Crystal, Symmetry, Functional, Result
K3Na3NiF8, R-3m, r²SCAN+U, average electron effective mass 5.40 m0
tetragonal PdB₂O₄, "I4̄2d, tetragonal", r2SCAN, average Pd Bader charge 1.01 e; average B Bader charge 2.44 e; average O Bader charge -1.47 e
trigonal AgCu₂YP₂, "P3̄m1, trigonal", r2SCAN, interband part of Im ε(ω) at a photon energy of 0.5 eV 0.31; interband part of Im ε(ω) at a photon energy of 0.75 eV 4.8; interband part of Im ε(ω) at a photon energy of 1 eV 12; interband part of Im ε(ω) at a photon energy of 1.25 eV 14; interband part of Im ε(ω) at a photon energy of 1.5 eV 17; interband part of Im ε(ω) at a photon energy of 2 eV 18
monoclinic Ga₂Ni₄LaSr₂, "C2/m, monoclinic", r2SCAN, width of the photon-energy range with hyperbolic dispersion 0.00 eV; average interband contribution to Im(ε) in the 800–2500 nm range 32
cubic Co₃MnN, "Pm3̄m, cubic", r2SCAN, absorption cross section per unit volume of a small sphere in water from 400 to 700 nm 9.5 μm²/μm³; absorption cross section per unit volume of a small sphere in water from 700 to 1350 nm 3.8 μm²/μm³
tetragonal BiGa₂As, "P4̄m2, tetragonal", r²SCAN+rVV10, reflectance at 450 nm 40 %; reflectance at 550 nm 40 %; reflectance at 633 nm 40 %; reflectance at 650 nm 41 %
orthorhombic MgCu₂SiSe₂S₂, "Fmm2, orthorhombic", HSE06, calculated lowest direct bandgap 2.42 eV; calculated Eg^SOC 2.41 eV
orthorhombic FeMn₂B₂, "Cmmm, orthorhombic", r2SCAN, C11 436 GPa; C12 103 GPa; C13 138 GPa; C22 395 GPa; C23 114 GPa; C33 369 GPa
Na2MgScF7, Imma, r2SCAN, average Bader volume of Na 9.1 Å³; average Bader volume of Mg 4.3 Å³; average Bader volume of Sc 8.1 Å³; average Bader volume of F 16.0 Å³
Cs4Fe2O5, C2/c, HSE06, calculated lowest direct bandgap 3.92 eV
orthorhombic Cu₂Sr₂O₅, "Pbam, orthorhombic", r2SCAN, Cu quadrupolar coupling magnitude 47.6 MHz; highest-frequency Cu NQR line 23.9 MHz
TlHgIrCl6, P312, r²SCAN+rVV10, average Bader volume of Tl 32.4 Å³; average Bader volume of Hg 20.9 Å³; average Bader volume of Ir 14.7 Å³; average Bader volume of Cl 29.3 Å³
tetragonal Sn₃PdSr, "I4mm, tetragonal", r2SCAN, absorption cross section per unit volume of a small sphere in water from 400 to 700 nm 13 μm²/μm³; absorption cross section per unit volume of a small sphere in water from 700 to 1350 nm 5.7 μm²/μm³
tetragonal GeVO₄, "I4₁md, tetragonal", r²SCAN+U, closest Ge–O contact distance 1.88 Å; closest V–O contact distance 1.88 Å
monoclinic Ga₃Pd₄Mg₂, "C2/m, monoclinic", r2SCAN, absorption cross section per unit volume of a small sphere in water from 400 to 700 nm 29 μm²/μm³; absorption cross section per unit volume of a small sphere in water from 700 to 1350 nm 4.0 μm²/μm³
monoclinic CuMg₁₁Y, "C2/m, monoclinic", r2SCAN, average Y Bader charge 1.35 e; average Mg Bader charge 0.76 e; average Cu Bader charge -5.41 e